Formula, System, Method, Remark, Result
subsurface F_i below the stepped Rh(211) surface, "energetically most favourable site 2.15–4.3 Å into the slab, at 1.4 F atoms per square nanometre", rev-vdW-DF2, "metastable, as a structure with a displaced host atom lies lower", "lowest of three vibrational eigenfrequencies with only the F atom free to move 385 cm-1; F vibrational frequency (second highest of three modes, frozen lattice) 416 cm-1; F vibrational frequency (highest of three modes, frozen lattice) 496 cm-1"
"SiH4* → SiH3* + H* step on Co/Si-terminated CoSi(100) carrying 1.3 preadsorbed N,N'-diisopropylacetamidinate (iPr-amd) ligands per nm²", "1.56 nm² cell, iPr-amd: N,N'-diisopropylacetamidinate", harmonic transition-state theory on optB88-vdW//rev-vdW-DF2, the same calculation in rev-vdW-DF2 missed its lab check on clean surfaces' barriers; the saddle has no imaginary mode on a rigid slab; the saddle is mainly another motion than the bond's breaking, "log10(k_rev/s⁻¹) at 300 °C, per site at unit coverages 9.2; log10 of the reactive sticking coefficient at 300 °C, neglecting site blocking by the layer 0.0"
aqueous cleavage of the Si-B bond of SiH2(OH)-BH3⁻ (a cluster model of boron-doped silicon) by HF with H3O⁺, "1 M pre-complexed etchant, +3 explicit H2O, direct reaction, no adduct formed", PBE0-D3(BJ)/SMD//B3LYP-D4, this method missed its lab check, Gibbs energy of activation at 25 °C taken as the largest increase from the reactants or any preceding minimum 57.5 kJ mol⁻¹; base-10 logarithm of the per-bond Eyring rate in s⁻¹ at 25 °C and a pre-associated etchant concentration of 1 mol L⁻¹ 2.7
substitutional Mg on the Al site at the Σ3 (112)[1-10] symmetric tilt grain boundary of CsCl-type IrAl, "Al substitutional site, 1.3 Å off the boundary plane, 1 solute/0.88 nm²", DFT-r2SCAN, not checked against measurements, "bulk-to-segregation-site energy difference for the solute, substitutional in bulk IrAl as reference (negative = exothermic segregation) 0.18 eV"